Computed values

Crystal, Symmetry, Theory, Remark, Computed band gap [eV]
FeNi₉Cu₂, P4/mmm, DFT-HSE06, -, 0.0
Rb3Dy3ZrS8, R-3m, DFT-HSE06, 4f levels left out, 2.7